- LaIr4In2Ge4 in I-42m: DFT (r2SCAN) number of electrons in occupied 5d states per La atom 2.1, mean energy of the filled lanthanum 5d states measured from the Fermi level -3.08 eV, number of electrons in occupied 4f states per La atom 0.2, mean energy of the filled lanthanum 4f states measured from the Fermi level -2.05 eV, number of electrons in occupied 5d states per Ir atom 8.1, mean energy of the filled iridium 5d states measured from the Fermi level -3.32 eV
- gallium rhodium oxide GaRhO3 in Cmc2_1, #36: r2SCAN+rVV10 number of electrons in occupied 2p states per O atom 4.9, VBM-referenced center of mass of the occupied O 2p partial DOS -4.63 eV
- intermetallic Co2NiPtAl4 in R-3m, #166: DFT (r2SCAN) number of electrons in occupied 3d states per Co atom 8.0, mean energy of the filled cobalt 3d states measured from the Fermi level -2.26 eV, number of electrons in occupied 3d states per Ni atom 8.9, mean energy of the filled nickel 3d states measured from the Fermi level -2.66 eV, number of electrons in occupied 5d states per Pt atom 9.0, mean energy of the filled platinum 5d states measured from the Fermi level -4.97 eV
- potassium chromium fluoride KCr3F9 in Amm2, #38: r2SCAN+U number of electrons in occupied 3p states per K atom 6.0, mean energy of the filled potassium 3p states measured from the Fermi level -15.37 eV, number of electrons in occupied 3d states per Cr atom 3.9, mean energy of the filled chromium 3d states measured from the Fermi level -4.34 eV, number of electrons in occupied 2p states per F atom 5.7, mean energy of the filled fluorine 2p states measured from the Fermi level -7.00 eV
- lanthanum cobalt germanide LaCo4Ge4 in I4/m, #87: DFT (r2SCAN) number of electrons in occupied 4s states per Ge atom 1.4, mean energy of the filled germanium 4s states measured from the Fermi level -9.32 eV, number of electrons in occupied 4p states per Ge atom 2.9, mean energy of the filled germanium 4p states measured from the Fermi level -3.82 eV
- yttrium bismuth tungsten oxide YBiWO6 in P-31c, #163: DFT (r2SCAN) number of electrons in occupied 4d states per Y atom 1.1, VBM-referenced center of mass of the occupied Y 4d partial DOS -3.74 eV, number of electrons in occupied 6s states per Bi atom 1.8, VBM-referenced center of mass of the occupied Bi 6s partial DOS -8.71 eV, number of electrons in occupied 6p states per Bi atom 1.2, VBM-referenced center of mass of the occupied Bi 6p partial DOS -4.61 eV
- Lu2Ti2O5Se2 in I4/mmm: DFT (r2SCAN) number of electrons in occupied 5d states per Lu atom 1.5, VBM-referenced center of mass of the occupied Lu 5d partial DOS -3.55 eV, number of electrons in occupied 4f states per Lu atom 14, VBM-referenced center of mass of the occupied Lu 4f partial DOS -4.24 eV, number of electrons in occupied 3d states per Ti atom 2.0, VBM-referenced center of mass of the occupied Ti 3d partial DOS -5.58 eV
- intermetallic FePt4CuGa2 in P4/mmm, #123: DFT (r2SCAN) number of electrons in occupied 3d states per Fe atom 6.5, mean energy of the filled iron 3d states measured from the Fermi level -3.73 eV, number of electrons in occupied 5d states per Pt atom 9.1, mean energy of the filled platinum 5d states measured from the Fermi level -3.74 eV, number of electrons in occupied 3d states per Cu atom 9.7, mean energy of the filled copper 3d states measured from the Fermi level -2.64 eV
- cesium potassium neptunium oxide Cs3K2NpO6 in C2/m, #12: DFT (r2SCAN) number of electrons in occupied 5f states per Np atom 3.5, VBM-referenced center of mass of the occupied Np 5f partial DOS -1.58 eV, number of electrons in occupied 2p states per O atom 4.8, VBM-referenced center of mass of the occupied O 2p partial DOS -1.41 eV
- Y2Ru5GeSi2 in P4/mbm, #127: DFT (r2SCAN) number of electrons in occupied 4p states per Ge atom 2.7, mean energy of the filled germanium 4p states measured from the Fermi level -3.54 eV, number of electrons in occupied 3p states per Si atom 2.6, mean energy of the filled silicon 3p states measured from the Fermi level -4.13 eV
- La6Sb2AsTe3 in C2/m, #12: r2SCAN+rVV10 number of electrons in occupied 5d states per La atom 2.1, number of electrons in occupied 4f states per La atom 0.2, mean energy of the filled lanthanum 4f states measured from the Fermi level -2.11 eV, number of electrons in occupied 5s states per Sb atom 1.5, mean energy of the filled antimony 5s states measured from the Fermi level -9.27 eV, number of electrons in occupied 5p states per Sb atom 3.7
- WO3 in P-421m: DFT (r2SCAN) number of electrons in occupied 5d states per W atom 3.0, VBM-referenced center of mass of the occupied W 5d partial DOS -4.56 eV, number of electrons in occupied 2p states per O atom 4.8, VBM-referenced center of mass of the occupied O 2p partial DOS -2.90 eV
- In3O3(PO4) in R3m, #160: DFT (r2SCAN) number of electrons in occupied 2p states per O atom 5.0, VBM-referenced center of mass of the occupied O 2p partial DOS -2.05 eV
- Ti4GeN2 in Cmcm, #63: DFT (r2SCAN) number of electrons in occupied 2p states per N atom 4.2, mean energy of the filled nitrogen 2p states measured from the Fermi level -5.37 eV
- C8H28AgBiBr8N4 in P-1: r2SCAN+rVV10 number of electrons in occupied 4d states per Ag atom 9.9, VBM-referenced center of mass of the occupied Ag 4d partial DOS -2.42 eV, number of electrons in occupied 6s states per Bi atom 2.0, VBM-referenced center of mass of the occupied Bi 6s partial DOS -10.22 eV, number of electrons in occupied 6p states per Bi atom 1.7, VBM-referenced center of mass of the occupied Bi 6p partial DOS -4.04 eV
- intermetallic Y3Zn8In in R3m, #160: DFT (r2SCAN) number of electrons in occupied 5p states per In atom 2.9, mean energy of the filled indium 5p states measured from the Fermi level -3.27 eV